Computed values

PBEsol, with the gap widened to HSE06's gives MgH2 (space group Pa-3) (carriers: holes) an electronic permittivity with the gap widened to HSE06's of 4.2 and a static permittivity with the gap widened to HSE06's of 38.1.
PBEsol, with the gap widened to HSE06's predicts that W2B2Se5S (space group P3m1) (carriers: holes) has an electronic permittivity with the gap widened to HSE06's of 9.8 and a static permittivity with the gap widened to HSE06's of 10.2.